Calculated properties

YSn (space group Cmcm, orthorhombic) / r²SCAN / net magnetic moment μ: 0.00 μ_B/atom
La2VTe4 (space group Imma) / r²SCAN+rVV10 / density ρ: 5.98 g/cm^3 / E_hull (compound itself excluded from the hull): 172 meV/atom / cohesive energy Ec: 4.70 eV/atom
CaZr3P4 (space group R-3m, rhombohedral) / r²SCAN / ΔHf: -1.51 eV/atom
PtSnO4 (space group P2/m, monoclinic), spin polarisation off / r²SCAN+rVV10 / density ρ: 9.18 g/cm^3 / cohesive energy Ec: 4.78 eV/atom
Ba3Sn3Bi4 (space group P21/m) / r²SCAN / ΔHf: -0.63 eV/atom
Zr4V3CrAs4(101) surface (space group P21/m, monoclinic) / r²SCAN / γ_surf: 1.88 J m⁻²
Mg2MnSnO6 (space group R3, rhombohedral) / r²SCAN+U+rVV10 / average volume per atom: 10.2 Å³ per atom
D023 Pd3Tl / r²SCAN / modulus of rigidity: 46 GPa / E: 126 GPa
Zr5Ge3 (space group I4/mcm) / r²SCAN / average volume per atom: 19.8 Å³ per atom
VZn2 (space group P6/mmm, hexagonal) / r²SCAN+D4 / ΔHf: -0.08 eV/atom
Sr2IrSiSe6 (space group P21, monoclinic) / r²SCAN / density ρ: 5.42 g/cm^3 / E_hull (compound itself excluded from the hull): 67 meV/atom / cohesive energy Ec: 4.24 eV/atom
HoMnPS (space group P63mc) / r²SCAN+rVV10 / ΔHf: -1.51 eV/atom